{"formula": "Hg3Zn3STe5", "sg": "P3m1, trigonal", "xc": "MACE-MPA-0+D3(BJ) (machine-learned potential)", "elastic modulus C44 [GPa]": 12.11, "Poisson's ratio νH in the Hill approximation": 0.371, "vL (polycrystal) [km s⁻¹]": 3.060, "isotropic aggregate VS [km s⁻¹]": 1.385, "ΘD (elastic) [K]": 149.1}